First-principles data

We ran PBEsol on Si with 1 Si atom(s) removed and 2 P atom(s) added (configuration 374736) and found that its energy relative to the starting structure is 0.13 eV.